compound; system; functional; remark; result
reaction CoCp(CO)2* → Co(cyclo[CCHCHCHCH])(CO)2* + H* on Si-terminated CoSi2(111) precovered with 6.1 Co per nm²; 1.49 nm² cell; harmonic transition-state theory on optB88-vdW//rev-vdW-DF2; "the same calculation in rev-vdW-DF2 missed its lab check on clean surfaces' barriers; may be too fast, as any rise to the separated fragments isn't counted"; log10 of the reaction probability per collision from the gas (300 °C) 0.0
Si₃H₈* → SiH₃SiH₂* + SiH₃* on TaSi₂(101̄2) with Si termination and a CH₃ precoverage of 7.9 per nm²; 1.53 nm² cell; harmonic transition-state theory on RPBE//rev-vdW-DF2; "the layer has a lower arrangement that the search missed; the surface itself rearranges; counts from the reactant's rearranged layer; the top may be too high, as its layer is in a higher form than the reactant's; any barrier to entering the layer is left out; further bonds break past the saddle"; log10 of the reaction probability per collision from the gas (300 °C, if the layer doesn't block it) -28.6
reaction SiH3N(CH3)2* → SiH2N(CH3)2* + H* on Si-terminated MnP-type RhSi(011) (axes b < a < c) precovered with 3.8 CH2CHCH2 per nm²; 1.58 nm² cell; harmonic transition-state theory on RPBE//rev-vdW-DF2; "the layer has a lower arrangement that the search missed; the layer rearranges into a higher form than its reference, and a lower one may exist; any barrier to entering the layer is left out; may be too fast, as any rise to the separated fragments isn't counted"; log10 of the reaction probability per collision from the gas (300 °C, if the layer doesn't block it) -9.4
reaction Rh(C2H4)2(Cp)* → Rh(C2H4)2* + (Cp)* on Rh(211) precovered with 7.3 CO per nm²; 1.78 nm² cell; harmonic transition-state theory on rev-vdW-DF2; "this method missed its lab check on clean surfaces' barriers; only an estimate, as no saddle converged; may be too fast, as any rise to the separated fragments isn't counted"; log10 of the reaction probability per collision from the gas (300 °C, if the layer doesn't block it) 0.0
the reaction MoHCp(CO)3* → MoH(CO)3* + (Cp)* on Mo(110) precovered with 11.4 O per nm²; 1.75 nm² cell; harmonic transition-state theory on rev-vdW-DF2; "this method missed its lab check on clean surfaces' barriers; the layer has a lower arrangement that the search missed; the barrier may be far too high, as the path may not begin at the reactant's lowest pose; the layer rearranges into a higher form than its reference, and a lower one may exist; DFT didn't follow the whole path; may be too fast, as any rise to the separated fragments isn't counted"; log10 of the reaction probability per collision from the gas (300 °C, if the layer doesn't block it) -17.8
reaction Ru(C2H5)Cp(CO)2* → Ru(C2H5)(CO)2* + (Cp)* on Ru(0001) precovered with 5.0 C2H5 per nm²; 1.59 nm² cell; harmonic transition-state theory on RPBE//rev-vdW-DF2; "the layer rearranges into a higher form than its reference, and a lower one may exist; the search may have missed a lower arrangement of the layer; only an estimate, as no saddle converged; may be too fast, as any rise to the separated fragments isn't counted"; log10 of the reaction probability per collision from the gas (300 °C, if the layer doesn't block it) -36.8
the reaction NiCp(NO)* → Ni(Cp)* + NO* on Al/Ni-terminated NiAl(110) precovered with 3.0 (Cp) per nm²; 1.64 nm² cell; harmonic transition-state theory on r2SCAN+rVV10//rev-vdW-DF2; "the same calculation in rev-vdW-DF2 missed its lab check on clean surfaces' barriers; any barrier to entering the layer is left out; may be too fast, as any rise to the separated fragments isn't counted"; log10 of the reaction probability per collision from the gas (300 °C, if the layer doesn't block it) 0.0
MoF₆* dissociation into MoF₅* and F* on Si-terminated Mo₃Si(110) with 17.7 preadsorbed Mo atoms per nm²; 1.35 nm² cell; harmonic transition-state theory on RPBE//rev-vdW-DF2; "no saddle, as the path falls straight to the products; may be too fast, as any rise to the separated fragments isn't counted"; log10 of the reaction probability per collision from the gas (300 °C) 0.0
reaction RhCl₃* → RhCl₂* + Cl* on Al/Rh-terminated RhAl(110) precovered with 5.9 Cl per nm²; 1.01 nm² cell; harmonic transition-state theory on r2SCAN+rVV10//rev-vdW-DF2; "the same calculation in rev-vdW-DF2 missed its lab check on clean surfaces' barriers; the saddle has no imaginary mode on a rigid slab; any barrier to entering the layer is left out; may be too fast, as any rise to the separated fragments isn't counted"; log10 of the reaction probability per collision from the gas (300 °C, if the layer doesn't block it) 0.0
reaction NiCp(NO)* → Ni(NO)* + (Cp)* on Si-terminated NiSi2(111) precovered with 7.8 Cl per nm²; 1.15 nm² cell; harmonic transition-state theory on rev-vdW-DF2; "this method missed its lab check on clean surfaces' barriers; the surface itself rearranges; the layer rearranges into a higher form than its reference, and a lower one may exist; any barrier to entering the layer is left out; only an estimate, as no saddle converged; may be too fast, as any rise to the separated fragments isn't counted"; log10 of the reaction probability per collision from the gas (300 °C, if the layer doesn't block it) -12.7
reaction Cu(hfac)(vtms)* → Cu(CF3C(O)CC(CF3)O)(vtms)* + H* on Al-terminated θ-CuAl2(001) precovered with 13.7 H per nm²; 1.83 nm² cell, hfac: hexafluoroacetylacetonate, vtms: vinyltrimethylsilane, SiC5H12; harmonic transition-state theory on r2SCAN+rVV10//rev-vdW-DF2; "the same calculation in rev-vdW-DF2 missed its lab check on clean surfaces' barriers; the barrier may be far too high, as the path may not begin at the reactant's lowest pose; the surface itself rearranges; the layer rearranges into a higher form than its reference, and a lower one may exist; may include a further rebuilding of the surface; may be too fast, as any rise to the separated fragments isn't counted"; log10 of the reaction probability per collision from the gas (300 °C, if the layer doesn't block it) -11.0
loss of one H atom from adsorbed Ir(CH₂CHCH₂)₃ to the Ir(211) surface, leaving Ir(CH₂CHCH₂)₂(CH₂CHCH)* and H*, at a hydrogen precoverage of 5.5 atoms per nm²; 1.82 nm² cell; harmonic transition-state theory on RPBE//rev-vdW-DF2; "the barrier may be too high, as the path starts above the reactants' lowest state; any barrier to entering the layer is left out; may be too fast, as any rise to the separated fragments isn't counted"; log10 of the reaction probability per collision from the gas (300 °C, if the layer doesn't block it) -4.1
reaction SiHCl3* → SiHCl2* + Cl* on Si-terminated PtSi(011) (axes b < a < c) precovered with 3.8 PF3 per nm²; 1.58 nm² cell; harmonic transition-state theory on RPBE//rev-vdW-DF2; "the layer has a lower arrangement that the search missed; the barrier may be too high, as the path starts above the reactants' lowest state; the layer rearranges into a higher form than its reference, and a lower one may exist; the saddle is mainly another motion than the bond's breaking; may be too fast, as any rise to the separated fragments isn't counted"; log10 of the reaction probability per collision from the gas (300 °C, if the layer doesn't block it) -20.2
reaction Ru(EtCp)2* → Ru(cyclo[C(CHCH3)CHCHCHCH])(EtCp)* + H* on Al-terminated RuAl(100) precovered with 14.9 Al per nm²; 1.61 nm² cell; harmonic transition-state theory on RPBE//rev-vdW-DF2; "the barrier may be too high, as the path starts above the reactants' lowest state; the layer is metastable; only an estimate, as no saddle converged; may be too fast, as any rise to the separated fragments isn't counted"; log10 of the reaction probability per collision from the gas (300 °C) -22.3
reaction HCl* → Cl* + H* on Ru/Si-terminated CsCl-type RuSi(110) precovered with 3.1 Cl per nm²; 0.97 nm² cell; harmonic transition-state theory on r2SCAN+rVV10//rev-vdW-DF2; "the same calculation in rev-vdW-DF2 missed its lab check on clean surfaces' barriers; any barrier to entering the layer is left out"; log10 of the reaction probability per collision from the gas (300 °C, if the layer doesn't block it) -0.2
the reaction SiHCl3* → SiCl3* + H* on Si-terminated tetragonal WSi2(112) precovered with 14.5 Si per nm²; 1.24 nm² cell; harmonic transition-state theory on optB88-vdW//rev-vdW-DF2; "the same calculation in rev-vdW-DF2 missed its lab check on clean surfaces' barriers; the search may have missed a lower arrangement of the layer"; log10 of the reaction probability per collision from the gas (300 °C) -3.3
reaction Ni(EtCp)2* → Ni(EtCp)* + (EtCp)* on Ni/Si-terminated NiSi(111) precovered with 3.9 I per nm²; 1.54 nm² cell; harmonic transition-state theory on RPBE//rev-vdW-DF2; "the barrier may be too high, as the path starts above the reactants' lowest state; any barrier to entering the layer is left out; may be too fast, as any rise to the separated fragments isn't counted"; log10 of the reaction probability per collision from the gas (300 °C, if the layer doesn't block it) -27.8
reaction MoH2Cp2* → MoH2(Cp)* + (Cp)* on Si-terminated tetragonal MoSi2(112) precovered with 3.0 (Cp) per nm²; 1.65 nm² cell; harmonic transition-state theory on RPBE//rev-vdW-DF2; "the saddle has no imaginary mode on a rigid slab; the search may have missed a lower arrangement of the layer; a lower path may have been missed; DFT didn't follow the whole path; may be too fast, as any rise to the separated fragments isn't counted"; log10 of the reaction probability per collision from the gas (300 °C, if the layer doesn't block it) -30.9
the reaction SiHCl3* → SiHCl2* + Cl* on Si-terminated C54-TiSi2(111) precovered with 4.4 CH3CH(CH3)O per nm²; 1.36 nm² cell; harmonic transition-state theory on r2SCAN+rVV10//rev-vdW-DF2; "the same calculation in rev-vdW-DF2 missed its lab check on clean surfaces' barriers; the layer has a lower arrangement that the search missed; the surface itself rearranges; counts from the reactant's rearranged layer; the search may have missed a lower arrangement of the layer; the barrier may be too low, as DFT didn't follow the whole path; a lower path may have been missed"; log10 of the reaction probability per collision from the gas (300 °C, if the layer doesn't block it) -16.9
surface reaction AlI₃(ads) → AlI₂(ads) + I(ads) on Al₃Sc(111) (Al/Sc termination, Al precoverage 16.4 nm⁻²); 1.16 nm² cell; harmonic transition-state theory on RPBE//rev-vdW-DF2; "the surface itself rearranges; counts from the reactant's rearranged layer; may be too fast, as any rise to the separated fragments isn't counted"; log10 of the reaction probability per collision from the gas (300 °C) 0.0
the reaction AlH3(N(CH3)3)* → AlH3* + N(CH3)3* on Al-terminated γ-TiAl(110) precovered with 6.6 I per nm²; 1.37 nm² cell; harmonic transition-state theory on optB88-vdW//rev-vdW-DF2; "the same calculation in rev-vdW-DF2 missed its lab check on clean surfaces' barriers; the surface itself rearranges; the layer rearranges into a higher form than its reference, and a lower one may exist; may include a further rebuilding of the surface; any barrier to entering the layer is left out; no saddle, and the path may rise further; may be too fast, as any rise to the separated fragments isn't counted"; log10 of the reaction probability per collision from the gas (300 °C, if the layer doesn't block it) -6.4
the reaction CO* → C* + O* on Al/Co-terminated CoAl(110) precovered with 6.6 O per nm²; 0.91 nm² cell; harmonic transition-state theory on rev-vdW-DF2; "this method missed its lab check on clean surfaces' barriers; any barrier to entering the layer is left out"; log10 of the reaction probability per collision from the gas (300 °C, if the layer doesn't block it) 0.0
AlH(CH₃)₂* dissociation into Al(CH₃)₂* and H* on Al-terminated Al₃Ti(110) with 15.0 preadsorbed F atoms per nm²; 1.4 nm² cell; harmonic transition-state theory on optB88-vdW//rev-vdW-DF2; "the same calculation in rev-vdW-DF2 missed its lab check on clean surfaces' barriers; the layer has a lower arrangement that the search missed; the saddle has no imaginary mode on a rigid slab; the surface itself rearranges; may include a further rebuilding of the surface; any barrier to entering the layer is left out"; log10 of the reaction probability per collision from the gas (300 °C, if the layer doesn't block it) 0.0
the reaction Co(iPr-amd)2* → Co(CH3CH(CH2)NC(CH3)NCH(CH3)CH3)(iPr-amd)* + H* on Co/Si-terminated CoSi(100) precovered with 0.6 iPr-amd per nm²; 1.56 nm² cell, iPr-amd: N,N'-diisopropylacetamidinate; harmonic transition-state theory on optB88-vdW//rev-vdW-DF2; "the same calculation in rev-vdW-DF2 missed its lab check on clean surfaces' barriers; the barrier may be far too high, as the path may not begin at the reactant's lowest pose; may be too fast, as any rise to the separated fragments isn't counted"; log10 of the reaction probability per collision from the gas (300 °C, if the layer doesn't block it) 0.0